| compound | symmetry | system | measured | method | remark | result |
|---|---|---|---|---|---|---|
| ordered Cd0.375Hg0.625O | P1, no. 1 | at p = 2 GPa | - | evGW0@PBEsol | - | computed minimum direct band gap 1.396 eV |
| Au3PdKC6N6 | P312, no. 149 | - | - | LDA | doubtful: it includes the strain energy of another functional's geometry | enthalpy of formation 0.37 eV atom⁻¹ |
| PtV2Zr2Se10 | P3m1, no. 156 | - | - | r2SCAN+rVV10 | - | volumetric mass density 6.170 g/cc; mean nearest-neighbour distance 2.587 angstrom; cell length a 3.663 angstrom; cell parameter along the c axis 29.40 angstrom; mean V-site bond distance (CN = 6) 2.550 angstrom |
| Bi3SbSe2Te4 | Pm | +2% biaxial strain in the (010) plane, other dimensions held | - | evGW0@r2SCAN | - | computed energy band gap 0.71 eV |
| Li2CdSiS2Te2 | C2 | on the lattice of Li2ZnSiS2Te2 | - | HSE06 | - | computed energy band gap 2.95 eV |
| rhombohedral Po | - | - | band gap 0 eV (β, simple rhombohedral, metallic, no gap) | r2SCAN | doubtful | computed energy band gap 0.00 eV |
| NiAs-type CrS | P63/mmc | on the lattice of NbS | - | r2SCAN | - | bulk modulus B 54 GPa |
| H4Pb2CuO4I2 | P4mm, no. 99 | - | - | HSE06 | - | strong optical absorption onset E_onset at 10 μm⁻¹ 5.469 eV; reflectance R at λ = 589 nm 11.23 %; refractive index at 589 nm 2.008; extinction coefficient k at 589 nm 0.000; refractive index at 193 nm 2.958; extinction coefficient k at 193 nm 0.784 |